crystal & case & method & remark & result \\
\hline
amorphous HfO₂ surface with a starting OH density of 6.7 nm⁻², of which 5.0 nm⁻² has been replaced by fluorine & removal of one surface atom as HfF4(g), 1.20 nm² supercell & HSE06//r2SCAN+rVV10 & not checked against measurements; a rebuilt layer, which a real surface needn't reach; an upper bound; one patch of a glass that a learned potential made & removal energy (at the easiest site found, with any ligands taken from the surface) 4.37 eV \\
beta-silicon nitride & platinum substitutional on silicon (Pt_Si), charge -1, spin 1/2, about C1 symmetry, nucleus: Pt with 4 N at 1.97 to 2.12 Å, part of the defect and with the most spin & PBEsol on HSE06 geometries & - & net spin on the atom (in its Voronoi cell) 0.482 electrons \\
amorphous In-Ga oxide (In:Ga = 3:1) & In atom (bonded to 6 O; 3.80 Å from the defect) at an O vacancy holding one H (charge +1; as H on metal; the missing O was bonded to 4 In; nearest metals In at 2.1 Å, In at 2.2 Å, In at 2.3 Å, In at 3.0 Å and Ga at 3.3 Å) & DFT (r2SCAN) & such values missed their lab check, which had only other elements; a learned potential made the glass & quadrupole coupling C_Q of ¹¹⁵In 286 MHz; field-gradient asymmetry η 0.59 \\
reaction RuCp2* → Ru(cyclo[CCHCHCHCH])(Cp)* + H* on Ru(0001) precovered with 10.1 O per nm² & supercell area of 1.59 nm² & rev-vdW-DF2 & this method missed its lab check on clean surfaces' barriers; the barrier may be too low, as DFT didn't follow the whole path; any barrier to entering the layer is left out & energy of the transition state relative to the gas-phase reactant -0.72 eV \\
a-HfSiO₄ & reaction Si-O + H2O → Si-OH + H-O of one molecule with one Si-O bond, single site picked for low TS energy, d(Si–O) = 1.59 Å, attacked Si coordination 4 O, leaving O coordination 1 Si + 1 Hf, ∠Si–O–Hf = 117° & r2SCAN+rVV10 & this method missed its lab check on reaction energies; a learned potential made the glass; other bonds change too; the search is unsure in glasses with a metal; the attacked bond doesn't fully break & free energy of reaction (each gas at 1 bar, 25 °C) 0.10 eV; free energy of reaction (each gas at 1 bar, 400 °C) 0.73 eV; free energy of reaction (each gas at 1 bar, 900 °C) 1.53 eV \\
low quartz (silica) & boron substitutional on silicon next to an aluminum substitutional on silicon (B_Si–Al_Si), charge -1, C1 symmetry, atom: the defect's B, with 4 O as neighbours & DFT (r2SCAN) & - & single-atom (Einstein) wavenumber (stiffest axis, with all other atoms held) 900 cm-1; single-atom (Einstein) wavenumber (middle axis, with all other atoms held) 795 cm-1; single-atom (Einstein) wavenumber (softest axis, with all other atoms held) 659 cm-1 \\
unsupported (010) nanosheet comprising 2 cationic layers of orthorhombic Pca21-ZrO₂ & c as the polar axis, 2 O removed from each side per 27 Å² cell, 2 F added for every O removed & r2SCAN+rVV10 & not checked against measurements; the film left that phase as it relaxed, and what it became depends on the search & effective coordination number in cation layer 1 (counted from the surface, mean of both faces) 6.9 \\
Co substituting for Ru at the Σ5 (310)[001] symmetric tilt grain boundary in RuAl with the CsCl structure & substitutional at the most compressed Ru site, one solute per 0.84 nm² & DFT (r2SCAN) & not checked against measurements & segregation energy from a substitutional site in bulk RuAl (negative if bound) 0.03 eV \\